{"compound": "the gas-phase dissociative ionization e⁻ + Si2H4 → SiH2⁺ + SiH2 + 2 e⁻", "system": "parent molecule: disilene", "method": "CCSD(T)//ωB97X-D3(BJ)", "remark": "not checked against measurements", "0 K thermochemical limit for the reaction [eV]": 11.67}
{"compound": "the gas-phase ion-pair formation e⁻ + TiH3(SH) → TiH3⁺ (rearranged) + SH⁻ + e⁻", "method": "CCSD(T)//ωB97X-D3(BJ)", "remark": "not checked against measurements", "0 K thermochemical limit for the reaction [eV]": 8.35}
{"compound": "gas-phase dissociative electron attachment e⁻ + PMe2(OSiMe3) → PMe2 + OSiMe3⁻", "method": "r2SCAN-D4//ωB97X-D3(BJ)", "remark": "not checked against measurements", "0 K thermochemical limit for the reaction [eV]": 1.23}
{"compound": "the gas-phase dissociative ionization e⁻ + AsOF3 → AsOF2 + F⁺ + 2 e⁻", "method": "r2SCAN-D4//ωB97X-D3(BJ)", "remark": "not checked against measurements", "0 K thermochemical limit for the reaction [eV]": 21.73}
{"compound": "gas-phase dissociative electron attachment e⁻ + HfEt(NMe2)2 → Hf(NMe2)2 + C2H5⁻", "method": "r2SCAN-D4//ωB97X-D3(BJ)", "remark": "not checked against measurements", "0 K thermochemical limit for the reaction [eV]": 3.35}
{"compound": "gas-phase ion-pair dissociation e⁻ + SiOClBr → SiClBr⁺ + O⁻ + e⁻", "method": "B2GP-PLYP-D3(BJ)//ωB97X-D3(BJ)", "remark": "not checked against measurements", "0 K thermochemical limit for the reaction [eV]": 13.40}
{"compound": "gas-phase dissociative ionization e⁻ + MoCp2(OMe) → MoCp2 + OCH3⁺ (rearranged) + 2 e⁻", "method": "B2GP-PLYP-D3(BJ)//ωB97X-D3(BJ)", "remark": "not checked against measurements", "0 K thermochemical limit for the reaction [eV]": 10.00}
{"compound": "the gas-phase dissociative ionization e⁻ + Rh(CO)(PH3) → Rh(PH3) + CO⁺ + 2 e⁻", "method": "CCSD(T)//ωB97X-D3(BJ)", "remark": "not checked against measurements", "0 K thermochemical limit for the reaction [eV]": 15.76}
{"compound": "gas-phase ion-pair dissociation e⁻ + OsF₂ → OsF⁺ + F⁻ + e⁻", "method": "PBE0-D3(BJ)//ωB97X-D3(BJ)", "remark": "not checked against measurements", "0 K thermochemical limit for the reaction [eV]": 10.81}
{"compound": "the gas-phase dissociative ionization e⁻ + AuMe(CNMe) → Au(CNMe)⁺ + CH3 + 2 e⁻", "system": "CNMe: methyl isocyanide", "method": "ωB97M-V//ωB97X-D3(BJ)", "remark": "not checked against measurements", "0 K thermochemical limit for the reaction [eV]": 9.66}
{"compound": "electron ionization of gaseous SiCl₂(OH) with neutral loss of SiCl₂ to leave OH⁺ and 2 free electrons", "method": "B2GP-PLYP-D3(BJ)//ωB97X-D3(BJ)", "remark": "not checked against measurements", "0 K thermochemical limit for the reaction [eV]": 16.51}
{"compound": "gas-phase dissociative electron attachment e⁻ + Ta(NtBu)(NEt2)2 → Ta(NEt2)2⁻ + NtBu", "method": "PBE0-D3(BJ)//ωB97X-D3(BJ)", "remark": "not checked against measurements; a ground state's spin is unsure", "0 K thermochemical limit for the reaction [eV]": 5.76}
{"compound": "process SOF₂(g) + e⁻ → SF₂(g) + O⁺(g) + 2e⁻", "method": "ωB97M-V//ωB97X-D3(BJ)", "remark": "not checked against measurements", "0 K thermochemical limit for the reaction [eV]": 19.28}
{"compound": "process RuO₂Br₂(g) + e⁻ → RuO₂Br(g) + Br⁺(g) + 2e⁻", "method": "ωB97M-V//ωB97X-D3(BJ)", "remark": "not checked against measurements", "0 K thermochemical limit for the reaction [eV]": 13.47}
{"compound": "the gas-phase dissociative electron attachment e⁻ + POBr → PO + Br⁻", "method": "ωB97M-V//ωB97X-D3(BJ)", "remark": "not checked against measurements", "0 K thermochemical limit for the reaction [eV]": -0.18}
{"compound": "F⁻ production by DEA to gas-phase OsOF with OsO as the neutral fragment", "method": "B2GP-PLYP-D3(BJ)//ωB97X-D3(BJ)", "remark": "not checked against measurements; a ground state's spin is unsure; lacks the spin-orbit correction", "0 K thermochemical limit for the reaction [eV]": 2.30}
{"compound": "the gas-phase dissociative electron attachment e⁻ + Ge(OMe)4 → Ge(OMe)3 + OCH3⁻", "method": "PBE0-D3(BJ)//ωB97X-D3(BJ)", "remark": "not checked against measurements", "0 K thermochemical limit for the reaction [eV]": 2.24}
{"compound": "process NiF(OH)(g) + e⁻ → Ni(OH)(g) + F⁺(g) + 2e⁻", "method": "ωB97M-V//ωB97X-D3(BJ)", "remark": "not checked against measurements", "0 K thermochemical limit for the reaction [eV]": 22.52}
{"compound": "the gas-phase ion-pair formation e⁻ + SiH(NEt2) → SiH⁻ + NEt2⁺ (rearranged) + e⁻", "method": "CCSD(T)//ωB97X-D3(BJ)", "remark": "not checked against measurements", "0 K thermochemical limit for the reaction [eV]": 7.95}
{"compound": "Cl atom elimination from ZnCl₂ upon gas-phase electron capture to leave the ZnCl⁻ anion", "method": "r2SCAN-D4//ωB97X-D3(BJ)", "remark": "not checked against measurements", "0 K thermochemical limit for the reaction [eV]": 2.32}
{"compound": "gas-phase dissociative electron attachment e⁻ + ZrCpBr → ZrBr + Cp⁻", "method": "PBE0-D3(BJ)//ωB97X-D3(BJ)", "remark": "not checked against measurements; a ground state's spin is unsure", "0 K thermochemical limit for the reaction [eV]": 3.19}
{"compound": "the gas-phase ion-pair formation e⁻ + CH2=NH → HCNH⁺ + H⁻ + e⁻", "system": "parent molecule: methanimine", "method": "PBE0-D3(BJ)//ωB97X-D3(BJ)", "remark": "not checked against measurements", "0 K thermochemical limit for the reaction [eV]": 10.58}
{"compound": "gas-phase ion-pair dissociation e⁻ + SbOBr → SbBr⁺ + O⁻ + e⁻", "method": "r2SCAN-D4//ωB97X-D3(BJ)", "remark": "not checked against measurements", "0 K thermochemical limit for the reaction [eV]": 11.29}
{"compound": "gas-phase dissociative ionization e⁻ + InMe(nPr) → InMe⁺ + nPr + 2 e⁻", "method": "r2SCAN-D4//ωB97X-D3(BJ)", "remark": "not checked against measurements", "0 K thermochemical limit for the reaction [eV]": 8.14}
{"compound": "gas-phase dipolar dissociation e⁻ + HfF₄(OH₂) → HfF₄⁻ + H₂O⁺ + e⁻", "method": "r2SCAN-D4//ωB97X-D3(BJ)", "remark": "not checked against measurements", "0 K thermochemical limit for the reaction [eV]": 12.67}
{"compound": "gas-phase dissociative electron attachment e⁻ + AlHPh → AlH⁻ + Ph", "method": "CCSD(T)//ωB97X-D3(BJ)", "remark": "not checked against measurements", "0 K thermochemical limit for the reaction [eV]": 2.20}
{"compound": "gas-phase negative-ion formation process TaF + e⁻ → F + Ta⁻", "method": "PBE0-D3(BJ)//ωB97X-D3(BJ)", "remark": "not checked against measurements; includes a large, rough spin-orbit shift; an atom's spin-orbit lowering may be too small", "0 K thermochemical limit for the reaction [eV]": 5.74}
{"compound": "gas-phase dissociative ionization e⁻ + NiCl2(cod) → NiCl2 + cod⁺ + 2 e⁻", "system": "cod: 1,5-cyclooctadiene", "method": "ωB97M-V//ωB97X-D3(BJ)", "remark": "not checked against measurements", "0 K thermochemical limit for the reaction [eV]": 9.80}
{"compound": "process GeH(OH)₃(g) + e⁻ → Ge(OH)₃(g) + H⁺(g) + 2e⁻", "method": "PBE0-D3(BJ)//ωB97X-D3(BJ)", "remark": "not checked against measurements", "0 K thermochemical limit for the reaction [eV]": 16.99}
{"compound": "process AsO₂I(g) + e⁻ → AsO₂(g) + I⁺(g) + 2e⁻", "method": "B2GP-PLYP-D3(BJ)//ωB97X-D3(BJ)", "remark": "not checked against measurements", "0 K thermochemical limit for the reaction [eV]": 11.84}
{"compound": "gas-phase dissociative ionization e⁻ + SiH3(OMe) → SiH2(OMe) + H⁺ + 2 e⁻", "method": "ωB97M-V//ωB97X-D3(BJ)", "remark": "not checked against measurements", "0 K thermochemical limit for the reaction [eV]": 17.39}
{"compound": "the gas-phase ion-pair formation e⁻ + Si(NMe2)2(NEtMe) → Si(NMe2)(NEtMe)⁺ + NMe2⁻ + e⁻", "method": "B2GP-PLYP-D3(BJ)//ωB97X-D3(BJ)", "remark": "not checked against measurements", "0 K thermochemical limit for the reaction [eV]": 8.83}